Computed values

| Crystal | Case | Functional | Remark | Thermochemical threshold E_th(0 K) [eV] |
|---|---|---|---|---|
| BCl(OSiH3)⁺ formation from gas-phase BCl2(OSiH3) (e⁻ + BCl2(OSiH3) → BCl(OSiH3)⁺ + Cl + 2e⁻) | - | r2SCAN-D4//ωB97X-D3(BJ) | not checked against measurements | 11.58 |
| gas-phase dissociative electron attachment e⁻ + ZrCl(OMe) → Zr(OMe)⁻ + Cl | - | PBE0-D3(BJ)//ωB97X-D3(BJ) | not checked against measurements; a ground state's spin is unsure | 4.79 |
| gas-phase dissociative electron attachment e⁻ + BMe(NH2)2 → B(NH2)2 + CH3⁻ | - | ωB97M-V//ωB97X-D3(BJ) | not checked against measurements | 4.50 |
| gas-phase dissociative electron attachment e⁻ + GaMe2(OtBu) → GaMe2 + OtBu⁻ | - | PBE0-D3(BJ)//ωB97X-D3(BJ) | not checked against measurements | 2.27 |
| gas-phase ion-pair formation e⁻ + n-Si4H10 → Si2H5⁺ + Si2H5⁻ + e⁻ | parent molecule: tetrasilane | r2SCAN-D4//ωB97X-D3(BJ) | not checked against measurements | 9.06 |
| the gas-phase dissociative electron attachment e⁻ + GeCl3(NH2) → GeCl2(NH2) + Cl⁻ | - | PBE0-D3(BJ)//ωB97X-D3(BJ) | not checked against measurements | 0.27 |
| gas-phase reaction e + Rh(O2CH) → Rh⁺ + O2CH + 2e | - | B2GP-PLYP-D3(BJ)//ωB97X-D3(BJ) | not checked against measurements; an atom's spin-orbit lowering may be too small | 11.21 |
| gas-phase dissociative ionization e⁻ + AlCpH2 → AlCpH + H⁺ + 2 e⁻ | - | B2GP-PLYP-D3(BJ)//ωB97X-D3(BJ) | not checked against measurements | 16.85 |
| the gas-phase ion-pair formation e⁻ + RhCp(CO)(NMe3) → RhCp(CO)⁻ + NMe3⁺ + e⁻ | - | ωB97M-V//ωB97X-D3(BJ) | not checked against measurements | 7.70 |
| the gas-phase dissociative electron attachment e⁻ + AlF(OH) → AlF + OH⁻ | - | B2GP-PLYP-D3(BJ)//ωB97X-D3(BJ) | not checked against measurements | 1.59 |
| the gas-phase dissociative electron attachment e⁻ + P(OH)3 → P(OH)2 + OH⁻ | - | PBE0-D3(BJ)//ωB97X-D3(BJ) | not checked against measurements | 2.75 |
| gas-phase ion-pair formation e⁻ + Si(OMe)3 → Si(OMe)2⁺ + OCH3⁻ + e⁻ | - | ωB97M-V//ωB97X-D3(BJ) | not checked against measurements | 9.74 |